Ag2HgSnS3Se (space group Cm, monoclinic), O_S (site 1 of 2), substituted fraction x = 1/12 by r2SCAN → a 8.171 angstrom, lattice parameter b 8.106 angstrom, c 7.245 angstrom, mean distance between the dopant and its 4 nearest neighbours 2.275 angstrom, relative change in volume per atom -2.695 %
YScCTe (space group P6_3mc, hexagonal), (11-20) surface, thickness t = 5.5 Å by HSE06 → calculated minimum direct band gap 1.053 eV